Relaxed structures from a DFT study of interstitial O near the interface of amorphous La2O3 on amorphous SiO2

They can include metastable forms and reference structures, such as a clean host or a free molecule. Learned potentials proposed many of the starting structures, and made any amorphous part.

A periodic cell (La36O125Si35, charge -1, net moment 1 μB), relaxed in HSE06:
196
Lattice="11 0 0 0 11 0 0 0 26.0342" pbc="T T T"
O 4.599 5.747 -0.002
Si 1.382 3.858 0.093
La 4.874 10.466 0.097
O 5.67 8.115 0.237
O 1.002 8.153 0.345
La 1.298 0.864 0.503
O 7.385 10.787 0.542
La 8.718 2.994 0.842
O 9.949 0.374 0.857
O 0.113 3.223 0.86
O 2.719 3.28 0.88
La 10.354 6.428 0.993
O 3.005 10.533 1.133
O 6.154 3.208 1.54
La 2.843 6.98 1.458
O 8.804 4.889 2.3
La 7.191 8.897 2.369
O 5.391 10.575 2.417
O 9.432 8.151 2.527
O 0.93 6.218 2.679
La 6.469 5.213 2.825
O 8.628 1.966 2.871
O 4.087 5.566 2.941
O 1.27 0.891 2.974
O 3.141 8.324 3.326
La 10.046 10.989 3.338
La 2.682 3.697 3.413
La 6.448 1.397 3.525
La 3.148 10.617 3.496
O 6.435 7.379 3.96
O 4.123 2.125 4.156
O 7.855 10.177 4.205
La 10.914 7.428 4.347
La 9.466 3.749 4.461
O 6.899 3.89 4.557
O 0.906 3.525 4.907
La 4.032 7.022 4.946
O 0.363 9.683 4.868
O 9.977 1.48 5.159
O 3.514 4.758 5.604
O 10.01 5.66 5.686
O 6.385 1.232 5.885
La 1.13 1.401 5.923
La 7.423 8.557 5.929
O 1.781 7.245 5.953
La 5.273 3.335 6.15
O 2.932 10.713 6.12
La 1.349 5.058 6.728
O 5.291 8.149 6.732
La 8.554 0.932 6.832
La 1.312 9.269 7.009
O 9.271 8.04 7.234
O 8.724 3.191 7.463
O 10.758 0.007 7.625
La 4.932 10.559 7.572
O 7.335 10.114 7.716
O 1.41 2.794 7.763
La 8.792 5.843 8.019
O 6.176 4.98 8.101
O 4.913 1.981 8.226
O 10.908 5.329 8.632
O 3.092 9.145 8.617
O 2.857 5.431 8.822
La 4.684 6.843 8.961
La 6.955 3.017 9.153
La 10.502 2.956 9.239
La 9.312 9.398 9.172
La 3.13 2.986 9.342
O 4.969 9.296 9.706
O 8.793 1.412 9.795
O 8.625 4.359 10.066
O 8.549 7.356 10.121
La 1.185 6.138 10.459
O 0.371 8.816 10.484
O 1.161 3.738 10.732
O 2.562 1.197 10.8
La 2.681 9.785 10.893
O 5.901 6.647 11.072
O 3.111 7.314 11.157
O 6.479 2.403 11.441
O 8.472 9.997 11.397
O 4.126 3.806 11.468
La 6.447 8.849 11.551
La 8.073 5.629 11.811
La 8.544 1.276 12.037
Si 5.393 3.209 12.318
O 4.878 10.504 12.399
La 2.032 2.619 12.518
O 10.742 6.391 12.62
La 10.229 8.845 12.575
La 4.272 6.134 12.755
O 0.02 1.542 12.896
O 6.016 4.493 13.047
O 8.848 3.537 13.093
O 1.517 9.718 13.079
O 1.952 5.073 13.228
O 4.637 2.097 13.3
O 8.192 7.718 13.332
Si 4.753 0.491 13.638
Si 0.592 5.705 13.821
O 5.704 7.782 13.809
O 9.506 10.783 13.913
Si 10.58 0.894 14.327
O 3.321 0.262 14.39
Si 2.024 10.281 14.486
O 6.062 0.38 14.618
Si 9.414 3.614 14.581
O 10.703 4.621 14.647
Si 7.13 7.82 14.554
O 0.98 6.894 14.923
O 0.86 0.238 15.132
O 9.91 2.155 15.149
O 3.549 6.47 15.429
O 2.47 9.009 15.407
O 7.344 9.201 15.394
O 8.247 4.153 15.603
O 7.413 6.658 15.663
Si 2.235 7.457 15.751
Si 6.694 10.578 15.877
O 5.649 4.84 16.16
Si 7.255 5.2 16.313
Si 4.25 5.504 16.585
O 7.804 0.464 16.663
O 3.132 4.386 16.948
O 5.47 10.289 16.901
O 2.108 7.405 17.371
O 1.014 2.932 17.724
O 7.636 5.203 17.913
O 4.501 6.473 17.858
Si 8.309 1.207 17.995
O 9.919 1.396 18.065
O 7.595 2.646 18.172
Si 2.418 3.593 18.162
Si 3.355 7.485 18.414
Si 5.215 9.932 18.442
O 3.453 2.437 18.597
O 3.944 8.961 18.553
Si 10.783 2.598 18.726
O 9.802 3.884 18.869
Si 8.18 3.999 18.853
O 6.553 9.22 19.059
O 4.862 0.286 19.256
O 7.908 0.399 19.325
O 2.004 4.575 19.391
Si 3.797 1.373 19.761
O 2.888 6.978 19.846
Si 7.638 9.98 20.001
O 2.454 0.613 20.239
O 0.373 2.21 20.196
O 9.078 9.266 20.236
O 7.704 4.109 20.398
Si 2.531 5.574 20.544
O 4.43 2.23 20.979
Si 1.13 1.064 21.069
O 3.857 4.87 21.122
O 0.349 8.249 21.212
O 0.091 10.843 21.164
Si 10.288 9.46 21.322
O 6.867 10.211 21.391
O 1.498 5.975 21.733
Si 4.438 3.575 21.87
Si 7.509 3.841 21.979
O 2.874 8.139 22.237
O 5.929 3.916 22.323
Si 1.356 7.524 22.258
O 1.671 1.592 22.503
O 8.031 2.377 22.48
O 8.218 4.993 22.837
O 9.581 9.461 22.759
Si 6.34 10.112 22.883
O 4.79 9.699 23.06
O 3.573 3.327 23.212
Si 3.884 8.407 23.451
O 6.419 0.557 23.596
O 7.201 9.016 23.69
Si 2.499 2.2 23.773
O 4.871 7.193 23.818
O 0.861 7.789 23.765
Si 7.582 1.677 23.892
Si 8.782 8.714 23.922
O 9.044 7.143 23.958
Si 8.348 5.707 24.285
O 8.82 0.885 24.597
O 1.414 3.01 24.675
O 3.386 1.317 24.785
O 3.065 8.745 24.817
O 0.948 10.335 24.797
O 6.997 2.739 24.917
O 6.897 6.037 24.953
Si 1.362 8.829 24.978
Si 5.523 6.835 25.288
O 9.203 4.952 25.377
O 9.181 9.313 25.36
La 4.877 3.456 25.788
Si 8.831 10.829 25.885
O 1.398 5.434 26.02

A periodic cell (La36O125Si35, charge -1, net moment 1 μB), relaxed in HSE06:
196
Lattice="11 0 0 0 11 0 0 0 26.0342" pbc="T T T"
Si 1.369 3.875 0.088
La 4.868 10.472 0.08
O 5.671 8.123 0.243
O 0.984 8.179 0.326
La 1.299 0.871 0.496
O 7.386 10.8 0.549
O 9.95 0.392 0.843
La 8.714 3.017 0.814
O 0.109 3.232 0.863
O 2.716 3.308 0.867
La 10.334 6.467 0.97
O 2.996 10.514 1.101
La 2.823 7.02 1.443
O 6.138 3.271 1.535
O 8.811 4.929 2.264
La 7.179 8.961 2.42
O 5.377 10.611 2.402
O 9.412 8.18 2.526
O 0.904 6.233 2.661
La 6.468 5.3 2.808
O 8.608 2.018 2.851
O 4.087 5.633 2.93
O 1.26 0.898 2.955
La 10.033 0.01 3.318
O 3.052 8.34 3.327
La 6.389 1.501 3.45
La 2.697 3.763 3.387
La 3.145 10.635 3.488
O 6.382 7.45 3.993
O 4.101 2.182 4.108
La 10.925 7.463 4.333
O 7.852 10.221 4.269
La 9.506 3.803 4.361
O 6.919 4.025 4.543
O 0.275 9.711 4.847
O 0.933 3.57 4.893
La 3.985 7.072 4.955
O 10.027 1.546 5.102
O 3.517 4.818 5.595
O 9.979 5.678 5.69
O 6.403 1.42 5.762
La 1.161 1.448 5.862
O 1.748 7.273 5.989
La 7.353 8.583 5.991
O 2.917 10.708 5.989
La 5.305 3.422 6.164
La 8.475 0.979 6.654
La 1.372 5.072 6.748
O 5.19 8.158 6.827
La 1.255 9.334 7.023
O 9.1 8.005 7.358
O 8.724 3.169 7.512
O 7.297 10.213 7.662
La 4.794 10.488 7.7
O 10.586 10.994 7.668
O 1.417 2.767 7.754
La 8.779 5.736 7.917
O 6.247 4.968 8.071
O 4.949 2.009 8.239
O 10.892 5.291 8.629
O 2.76 9.798 8.651
O 2.882 5.41 8.808
La 4.793 6.782 9.002
La 9.264 9.612 9.116
La 10.498 2.908 9.239
La 6.976 2.961 9.2
La 3.131 2.961 9.355
O 5.144 9.146 9.784
O 8.8 1.361 9.877
O 8.633 4.344 10.122
O 8.16 7.312 10.22
La 1.178 6.125 10.438
O 0.045 8.467 10.429
O 1.161 3.692 10.732
O 2.678 1.225 10.889
La 2.957 9.821 10.865
O 6.026 6.504 11.066
O 3.178 7.279 11.109
O 8.543 9.942 11.406
O 6.513 2.422 11.501
O 4.158 3.816 11.497
La 6.503 8.797 11.568
La 8.063 5.435 11.984
La 8.541 1.2 12.109
Si 5.398 3.198 12.364
O 4.975 10.54 12.385
La 2.031 2.598 12.544
O 10.727 6.287 12.628
La 10.261 8.766 12.577
La 4.271 6.106 12.749
O 0.019 1.503 12.927
O 1.556 9.681 13.003
O 6.018 4.467 13.132
O 8.85 3.434 13.189
O 1.984 5.051 13.23
O 4.645 2.094 13.345
O 8.238 7.626 13.38
Si 4.79 0.485 13.648
Si 0.606 5.642 13.826
O 5.729 7.705 13.821
O 9.513 10.735 13.946
O 3.354 0.199 14.362
Si 10.605 0.828 14.353
Si 2.057 10.215 14.424
O 6.092 0.371 14.638
Si 7.152 7.764 14.573
Si 9.46 3.534 14.661
O 10.757 4.533 14.665
O 0.981 6.843 14.918
O 0.898 0.148 15.112
O 9.965 2.082 15.222
O 2.512 8.934 15.331
O 3.561 6.403 15.418
O 7.341 9.163 15.392
O 8.301 4.121 15.666
O 7.424 6.618 15.701
Si 2.253 7.401 15.727
Si 6.715 10.548 15.886
O 5.672 4.787 16.188
Si 7.275 5.161 16.349
Si 4.267 5.456 16.588
O 7.834 0.426 16.671
O 5.49 10.274 16.912
O 3.146 4.343 16.955
O 2.12 7.383 17.345
O 1.014 2.906 17.73
O 4.506 6.443 17.849
O 7.642 5.18 17.948
Si 8.321 1.177 18.005
O 9.929 1.362 18.095
O 7.608 2.619 18.177
Si 2.42 3.561 18.168
Si 3.36 7.461 18.396
Si 5.219 9.908 18.448
O 3.947 8.937 18.535
O 3.448 2.4 18.609
Si 10.791 2.572 18.741
O 9.808 3.855 18.89
Si 8.187 3.968 18.872
O 6.55 9.188 19.071
O 4.862 0.255 19.271
O 7.898 0.373 19.329
O 2.006 4.551 19.39
Si 3.798 1.343 19.777
O 2.881 6.961 19.828
Si 7.637 9.954 20.005
O 0.391 2.193 20.208
O 9.079 9.245 20.233
O 2.46 0.581 20.264
O 7.696 4.084 20.409
Si 2.534 5.56 20.535
O 4.431 2.213 20.986
Si 1.134 1.042 21.084
O 3.866 4.86 21.106
O 0.347 8.233 21.204
O 0.087 10.828 21.169
Si 10.286 9.443 21.321
O 6.873 10.196 21.397
O 1.505 5.963 21.727
Si 4.432 3.566 21.867
Si 7.498 3.836 21.989
Si 1.358 7.513 22.249
O 2.876 8.127 22.224
O 5.919 3.902 22.337
O 1.666 1.578 22.516
O 8.031 2.378 22.49
O 8.197 5.004 22.834
O 9.571 9.447 22.754
Si 6.331 10.115 22.882
O 4.78 9.705 23.045
O 3.552 3.336 23.202
Si 3.882 8.407 23.439
O 6.403 0.564 23.587
O 7.19 9.032 23.708
Si 2.49 2.206 23.777
O 4.886 7.209 23.81
O 0.858 7.792 23.752
Si 7.57 1.675 23.893
Si 8.771 8.721 23.928
O 9.023 7.149 23.971
Si 8.33 5.71 24.285
O 8.809 0.881 24.589
O 1.401 3.018 24.674
O 3.386 1.335 24.79
O 3.06 8.742 24.803
O 0.951 10.35 24.769
O 6.986 2.735 24.922
O 6.881 6.025 24.967
Si 1.356 8.844 24.957
Si 5.516 6.849 25.29
O 9.202 4.954 25.361
O 9.183 9.321 25.362
La 4.866 3.49 25.773
Si 8.828 10.836 25.884
O 1.375 5.451 26.01
O 4.566 5.773 26.017

A periodic cell (La36O125Si35, charge -2), relaxed in HSE06:
196
Lattice="11 0 0 0 11 0 0 0 26.0342" pbc="T T T"
Si 1.359 3.854 0.079
La 4.843 10.454 0.104
O 5.64 8.104 0.22
O 0.974 8.154 0.329
La 1.275 0.858 0.508
O 7.361 10.78 0.533
O 9.925 0.371 0.843
La 8.695 3.005 0.845
O 0.087 3.217 0.836
O 2.692 3.27 0.867
La 10.323 6.429 0.998
O 2.968 10.503 1.107
O 6.138 3.229 1.532
La 2.817 6.98 1.456
O 8.789 4.892 2.286
La 7.157 8.903 2.393
O 5.357 10.578 2.401
O 9.379 8.115 2.499
O 0.902 6.22 2.67
La 6.452 5.251 2.828
O 1.246 0.896 2.94
O 8.6 1.984 2.859
O 4.063 5.569 2.917
O 3.119 8.315 3.307
La 10.018 10.994 3.336
La 2.662 3.703 3.419
La 6.41 1.424 3.496
La 3.111 10.606 3.509
O 6.383 7.401 3.979
O 4.118 2.145 4.135
O 7.825 10.161 4.216
La 10.871 7.418 4.354
La 9.434 3.74 4.479
O 6.884 3.98 4.558
O 0.291 9.672 4.794
O 0.895 3.516 4.914
La 3.979 7.027 4.957
O 9.966 1.484 5.138
O 3.495 4.762 5.582
O 9.989 5.642 5.69
O 6.467 1.374 5.793
La 1.113 1.389 5.934
O 1.743 7.227 5.942
La 7.364 8.567 5.965
O 2.887 10.682 5.987
La 5.27 3.34 6.154
La 1.347 5.044 6.74
La 8.529 0.921 6.814
O 5.197 8.127 6.79
La 1.213 9.274 7.013
O 9.243 8.029 7.213
O 8.747 3.184 7.475
O 10.685 0.041 7.601
O 7.301 10.114 7.688
La 4.787 10.415 7.717
O 1.413 2.774 7.77
La 8.775 5.812 8.015
O 6.224 4.962 8.101
O 4.927 1.974 8.223
O 10.902 5.313 8.636
O 2.761 9.657 8.602
O 2.871 5.396 8.812
La 4.774 6.758 9.02
La 10.497 2.93 9.24
La 6.962 2.966 9.161
La 9.273 9.362 9.179
La 3.13 2.946 9.354
O 8.774 1.397 9.819
O 5.131 9.105 9.75
O 8.629 4.336 10.074
O 8.438 7.344 10.08
La 1.186 6.12 10.448
O 0.301 8.674 10.49
O 1.159 3.706 10.74
La 2.77 9.743 10.833
O 2.617 1.201 10.857
O 5.913 6.512 11.12
O 3.13 7.269 11.127
O 8.528 9.97 11.409
O 6.489 2.405 11.458
O 4.135 3.795 11.488
La 6.475 8.795 11.512
La 8.055 5.576 11.826
La 8.538 1.231 12.054
Si 5.394 3.191 12.342
O 4.929 10.494 12.381
La 2.034 2.586 12.528
O 10.757 6.341 12.617
La 10.26 8.805 12.578
La 4.276 6.102 12.763
O 10.998 1.522 12.896
O 8.839 3.502 13.118
O 6.008 4.454 13.112
O 1.53 9.7 13.062
O 4.643 2.071 13.314
O 1.964 5.032 13.268
O 8.234 7.648 13.366
Si 4.776 0.463 13.625
Si 0.594 5.667 13.829
O 5.72 7.727 13.83
O 9.514 10.752 13.948
Si 10.586 0.87 14.331
O 3.357 0.209 14.39
Si 2.038 10.258 14.464
O 6.086 0.359 14.614
Si 9.415 3.583 14.599
Si 7.149 7.778 14.557
O 10.697 4.599 14.669
O 0.973 6.868 14.928
O 0.892 0.236 15.117
O 9.924 2.13 15.17
O 3.546 6.454 15.439
O 2.458 8.987 15.406
O 7.355 9.167 15.396
O 8.249 4.12 15.63
O 7.419 6.634 15.695
Si 2.227 7.437 15.749
Si 6.705 10.545 15.865
O 5.646 4.816 16.178
Si 7.254 5.174 16.323
Si 4.247 5.487 16.588
O 7.808 0.43 16.667
O 5.473 10.261 16.887
O 3.126 4.37 16.95
O 2.098 7.387 17.372
O 1.006 2.914 17.72
O 7.628 5.181 17.927
O 4.493 6.453 17.866
Si 8.307 1.183 17.991
O 9.917 1.37 18.071
O 7.593 2.622 18.168
Si 2.405 3.581 18.159
Si 3.346 7.469 18.41
Si 5.209 9.914 18.427
O 3.937 8.945 18.547
O 3.439 2.425 18.602
Si 10.778 2.575 18.724
O 9.795 3.859 18.875
Si 8.173 3.973 18.855
O 6.543 9.203 19.053
O 4.854 0.272 19.235
O 7.901 0.384 19.326
O 1.982 4.566 19.383
Si 3.79 1.353 19.756
O 2.877 6.965 19.844
Si 7.625 9.964 19.996
O 2.45 0.588 20.236
O 0.373 2.189 20.192
O 9.064 9.247 20.226
O 7.692 4.083 20.396
Si 2.518 5.56 20.537
O 4.428 2.207 20.974
Si 1.126 1.04 21.066
O 3.844 4.846 21.101
O 0.085 10.819 21.148
O 0.324 8.224 21.202
Si 10.271 9.442 21.314
O 6.853 10.2 21.382
O 1.488 5.96 21.728
Si 4.424 3.556 21.861
Si 7.493 3.828 21.977
O 2.849 8.135 22.219
O 5.912 3.905 22.314
Si 1.337 7.51 22.252
O 1.66 1.57 22.497
O 8.017 2.367 22.478
O 9.557 9.458 22.746
O 8.198 4.989 22.823
Si 6.314 10.113 22.872
O 4.763 9.698 23.026
O 3.55 3.315 23.194
Si 3.861 8.408 23.432
O 6.387 0.561 23.574
O 7.176 9.023 23.684
Si 2.482 2.189 23.77
O 4.854 7.198 23.79
O 0.839 7.781 23.753
Si 7.556 1.669 23.889
O 9.012 7.144 23.929
Si 8.756 8.715 23.913
Si 8.322 5.708 24.272
O 8.791 0.867 24.581
O 1.395 3.007 24.657
O 3.373 1.311 24.778
O 3.042 8.742 24.795
O 0.925 10.333 24.771
O 6.971 2.733 24.908
O 6.868 6.034 24.93
Si 1.338 8.83 24.966
Si 5.492 6.831 25.267
O 9.161 9.308 25.349
O 9.18 4.957 25.36
La 4.851 3.455 25.801
Si 8.806 10.822 25.879
O 1.376 5.429 26.004
O 4.557 5.742 25.99

A periodic cell (La36O125Si35, charge +1, net moment 1 μB), relaxed in HSE06:
196
Lattice="11 0 0 0 11 0 0 0 26.0342" pbc="T T T"
O 4.555 5.777 -0.002
La 4.919 10.413 0.044
Si 1.371 3.869 0.149
O 5.75 8.092 0.269
O 0.994 8.16 0.348
La 1.37 0.833 0.49
O 7.443 10.836 0.627
La 8.759 3.005 0.712
O 10.02 0.39 0.824
O 2.743 3.353 0.922
La 10.329 6.478 0.916
O 0.126 3.25 0.973
O 3.057 10.457 1.092
La 2.793 6.936 1.414
O 6.061 3.249 1.579
O 8.774 5 2.153
La 7.265 8.949 2.433
O 5.421 10.535 2.401
O 0.849 6.068 2.635
O 9.544 8.334 2.624
O 8.68 2.05 2.767
La 6.522 5.249 2.869
O 1.361 0.838 3.017
O 4.126 5.675 2.955
La 6.483 1.484 3.284
La 10.083 10.996 3.285
La 2.874 3.763 3.401
O 2.711 8.244 3.406
La 3.216 10.532 3.467
O 6.423 7.46 4.015
La 9.823 3.915 4.074
O 4.288 2.155 4.268
La 0.214 7.559 4.282
O 7.892 10.375 4.268
O 7.053 3.896 4.574
O 1.126 3.58 4.844
O 10.101 1.688 4.989
La 4.024 7.147 4.976
O 0.204 9.797 5.069
O 5.924 1.201 5.629
O 3.666 4.895 5.604
O 10.106 5.713 5.6
La 1.194 1.41 5.793
O 2.979 10.599 5.882
La 7.381 8.606 6.029
La 5.414 3.553 6.238
O 1.852 7.351 6.176
La 8.445 1.101 6.392
La 1.495 5.048 6.778
O 5.237 8.255 6.779
La 1.343 9.42 7.138
La 4.822 10.631 7.544
O 8.625 3.083 7.584
O 7.4 10.409 7.551
O 10.42 0.38 7.653
O 1.51 2.713 7.686
O 8.794 7.943 7.708
La 8.847 5.617 7.756
O 6.309 5.026 8.005
O 5.094 2.102 8.236
O 10.93 5.117 8.556
O 2.802 10.508 8.608
O 2.93 5.262 8.823
La 10.545 2.702 9.088
La 4.819 6.733 9.052
La 9.232 9.855 9.081
La 7.01 3.032 9.327
La 3.135 2.738 9.381
O 0.604 9.063 9.634
O 5.062 9.097 9.755
O 8.824 1.379 10.054
O 8.53 4.617 10.13
La 1.217 5.879 10.433
O 10.815 8.125 10.419
O 1.125 3.524 10.684
La 2.897 9.867 10.77
O 3.163 7.194 11.031
O 2.685 1.186 11.055
O 6.093 6.575 11.088
O 8.489 9.799 11.374
O 4.124 3.789 11.496
O 6.493 2.417 11.592
La 6.343 8.844 11.629
La 8.009 5.353 12.145
La 8.48 1.151 12.225
Si 5.333 3.182 12.41
O 4.915 10.563 12.382
La 1.953 2.572 12.612
La 4.213 6.104 12.745
O 10.554 6.254 12.675
La 10.15 8.731 12.72
O 10.961 1.426 12.99
O 1.459 9.623 12.969
O 1.871 5.081 13.088
O 8.804 3.359 13.239
O 5.943 4.466 13.17
O 4.574 2.094 13.397
O 8.122 7.631 13.367
Si 4.712 0.478 13.67
Si 0.521 5.611 13.807
O 5.627 7.719 13.84
O 9.455 10.658 13.998
O 3.261 0.164 14.332
Si 10.561 0.75 14.416
Si 1.998 10.135 14.391
O 10.77 4.426 14.639
Si 7.05 7.755 14.594
O 6.016 0.334 14.653
Si 9.441 3.469 14.708
O 0.923 6.787 14.905
O 0.837 0.022 15.142
O 2.505 8.842 15.245
O 9.915 2.008 15.271
O 3.499 6.302 15.395
O 7.268 9.143 15.411
O 8.294 4.116 15.677
O 7.359 6.576 15.671
Si 2.216 7.332 15.707
Si 6.649 10.534 15.921
O 5.64 4.735 16.198
Si 7.233 5.131 16.364
Si 4.224 5.392 16.594
O 7.786 0.412 16.672
O 3.111 4.281 16.974
O 5.44 10.267 16.955
O 2.084 7.358 17.319
O 0.971 2.869 17.753
O 4.46 6.415 17.824
Si 8.275 1.156 18.018
O 7.609 5.164 17.954
O 9.883 1.337 18.117
O 7.565 2.6 18.18
Si 2.383 3.509 18.196
Si 3.317 7.43 18.386
O 3.906 8.902 18.544
Si 5.176 9.878 18.492
O 3.407 2.349 18.641
Si 10.747 2.545 18.77
O 9.762 3.829 18.915
Si 8.143 3.946 18.884
O 6.51 9.153 19.105
O 4.82 0.212 19.333
O 7.847 0.343 19.333
O 1.975 4.505 19.414
Si 3.759 1.31 19.824
O 2.829 6.926 19.813
Si 7.609 9.926 20.021
O 0.35 2.175 20.236
O 2.422 0.558 20.326
O 9.055 9.229 20.259
O 7.628 4.062 20.414
Si 2.5 5.532 20.541
O 4.389 2.196 21.028
Si 1.092 1.034 21.124
O 3.842 4.852 21.122
O 0.344 8.232 21.231
O 0.044 10.824 21.22
Si 10.264 9.427 21.344
O 6.859 10.179 21.423
O 1.477 5.941 21.739
Si 4.395 3.558 21.889
Si 7.455 3.823 21.995
O 2.885 8.074 22.249
Si 1.351 7.49 22.261
O 5.882 3.88 22.385
O 8.001 2.368 22.501
O 1.617 1.585 22.561
O 8.167 4.997 22.827
O 9.556 9.417 22.785
Si 6.317 10.094 22.902
O 4.767 9.684 23.092
O 3.507 3.349 23.234
Si 3.896 8.357 23.454
O 6.391 0.539 23.629
Si 2.461 2.205 23.803
O 4.935 7.189 23.83
O 0.857 7.769 23.772
O 7.174 9.025 23.752
Si 7.557 1.657 23.898
O 8.998 7.135 24.034
Si 8.754 8.707 23.959
Si 8.329 5.675 24.282
O 8.807 0.885 24.611
O 3.381 1.343 24.816
O 1.381 2.975 24.761
O 3.078 8.668 24.834
O 0.998 10.324 24.796
O 6.983 2.714 24.943
O 6.886 5.935 25.016
Si 1.378 8.809 24.968
O 9.253 4.913 25.316
Si 5.549 6.823 25.313
O 9.173 9.311 25.395
La 4.868 3.502 25.721
Si 8.862 10.838 25.902
O 1.363 5.443 26.002

A periodic cell (La36O124Si35), relaxed in r2SCAN:
195
Lattice="11 0 0 0 11 0 0 0 26.0342" pbc="T T T"
Si 1.279 3.948 0.073
O 4.581 5.808 0.109
La 4.77 10.513 0.062
O 5.668 8.177 0.241
O 0.826 8.224 0.343
La 1.234 0.933 0.472
O 7.305 10.928 0.55
O 9.861 0.51 0.816
La 8.608 3.051 0.787
O 0.006 3.335 0.86
O 2.623 3.398 0.873
La 10.226 6.482 0.989
O 2.889 10.498 1.105
La 2.7 7.055 1.394
O 5.956 3.237 1.539
O 8.627 4.998 2.262
La 7.172 9.041 2.337
O 5.275 10.593 2.41
O 0.774 6.157 2.643
O 9.48 8.386 2.607
La 6.223 5.328 2.733
O 1.173 1.039 2.917
O 8.483 2.124 2.883
O 3.914 5.728 2.941
La 9.962 0.082 3.252
O 2.542 8.327 3.342
La 2.531 3.871 3.396
La 6.235 1.509 3.465
La 3 10.62 3.494
O 6.263 7.52 3.836
O 3.851 2.192 4.247
O 7.85 10.287 4.241
La 9.264 3.898 4.33
La 0.175 7.711 4.273
O 6.786 4.005 4.507
O 0.709 3.828 4.942
O 0.456 10.025 4.922
O 9.948 1.694 4.998
La 3.925 7.324 5.009
O 3.55 4.961 5.606
La 1.031 1.569 5.73
O 6.264 1.311 5.787
La 7.529 8.248 5.773
O 3.505 9.886 5.797
O 9.292 6.701 5.899
O 1.725 7.387 6.139
La 5.232 3.454 6.211
La 8.433 0.885 6.51
O 5.463 7.862 6.823
La 1.532 5.111 6.869
La 1.481 9.545 7.14
O 8.732 3.111 7.487
O 7.765 9.91 7.474
La 5.064 10.403 7.483
O 10.678 0.371 7.605
O 1.495 2.748 7.632
O 6.34 4.89 8.08
O 5.116 1.952 8.232
La 8.713 5.821 8.206
O 2.976 10.834 8.469
O 10.921 5.194 8.621
O 2.963 5.213 8.772
La 4.865 6.57 8.951
La 10.497 2.724 9.066
La 7.008 2.898 9.216
La 9.545 9.796 9.232
La 3.1 2.278 9.307
O 0.79 8.928 9.403
O 8.344 7.72 9.53
O 5.025 9.024 9.622
O 8.755 1.187 9.925
O 8.674 4.372 10.163
La 1.345 5.709 10.448
O 1.21 3.353 10.648
La 2.786 9.632 10.558
O 3.144 7.143 10.987
O 6.065 6.381 11.098
O 2.755 0.922 11.15
La 6.744 8.637 11.19
O 4.1 3.688 11.471
O 8.949 9.799 11.545
O 6.648 2.684 11.551
La 7.991 5.2 12.11
La 8.424 1.051 12.194
O 6.079 10.818 12.254
Si 5.36 3.206 12.377
La 2.056 2.448 12.594
O 10.703 6.264 12.572
La 4.266 6.149 12.729
O 10.892 1.389 12.81
O 1.579 9.466 12.86
La 10.254 8.683 13.037
O 1.934 4.98 13.119
O 4.744 1.97 13.292
O 8.833 3.274 13.285
O 5.867 4.462 13.26
O 8.168 7.534 13.311
Si 5.213 0.404 13.465
O 5.655 7.794 13.742
Si 0.596 5.612 13.761
O 3.815 10.632 13.775
Si 2.317 10.114 14.127
Si 10.828 0.819 14.329
O 9.864 10.548 14.353
Si 7.065 7.743 14.499
O 10.729 4.561 14.65
O 1.423 0.402 14.695
O 6.237 0.442 14.746
Si 9.514 3.464 14.72
O 1.004 6.856 14.808
O 10.211 2.067 15.239
O 2.527 8.94 15.249
O 7.369 9.112 15.35
O 3.56 6.375 15.382
O 7.332 6.534 15.581
O 8.327 4.054 15.702
Si 2.271 7.407 15.662
Si 6.761 10.486 15.934
O 5.638 4.712 16.212
Si 7.243 5.105 16.317
Si 4.238 5.419 16.575
O 7.864 0.294 16.807
O 3.08 4.334 16.923
O 5.472 10.187 16.875
O 2.097 7.402 17.276
O 0.963 2.887 17.721
O 4.455 6.42 17.835
O 7.615 5.183 17.914
Si 8.291 1.151 18.097
O 9.9 1.339 18.168
O 7.578 2.606 18.17
Si 2.357 3.572 18.156
Si 3.313 7.456 18.368
Si 5.179 9.9 18.427
O 3.909 8.928 18.533
O 3.397 2.438 18.637
Si 10.755 2.579 18.763
O 9.766 3.861 18.895
Si 8.142 3.973 18.855
O 6.522 9.217 19.066
O 4.812 0.273 19.211
O 1.905 4.589 19.346
O 7.84 0.431 19.465
Si 3.757 1.349 19.773
O 2.8 6.978 19.8
Si 7.558 9.974 20.06
O 0.377 2.23 20.229
O 2.422 0.577 20.271
O 8.996 9.258 20.294
O 7.624 4.117 20.384
Si 2.449 5.574 20.507
O 4.403 2.198 21.001
Si 1.093 1.048 21.087
O 3.778 4.846 21.059
O 0.281 8.257 21.224
O 0.024 10.852 21.177
Si 10.22 9.469 21.358
O 6.726 10.158 21.425
O 1.437 5.975 21.719
Si 4.369 3.577 21.845
Si 7.425 3.881 21.965
O 5.845 3.961 22.329
Si 1.286 7.519 22.261
O 2.813 8.126 22.262
O 1.614 1.578 22.528
O 7.941 2.413 22.459
O 8.137 5.047 22.814
O 9.52 9.484 22.806
Si 6.235 10.122 22.928
O 3.488 3.359 23.192
O 4.689 9.712 23.171
Si 3.793 8.39 23.502
O 6.313 0.595 23.594
O 7.12 9.051 23.748
Si 2.417 2.24 23.772
O 0.768 7.797 23.764
Si 7.485 1.714 23.863
O 4.795 7.185 23.869
O 8.97 7.181 24.03
Si 8.705 8.754 23.969
Si 8.28 5.725 24.279
O 8.736 0.919 24.545
O 1.329 3.059 24.672
O 3.308 1.375 24.81
O 0.874 10.377 24.758
O 6.914 2.781 24.9
O 2.954 8.706 24.868
O 6.832 6.025 24.978
Si 1.243 8.859 24.969
O 9.154 4.943 25.34
Si 5.488 6.871 25.332
O 9.084 9.373 25.413
La 4.767 3.514 25.713
Si 8.744 10.915 25.864
O 1.297 5.527 25.952
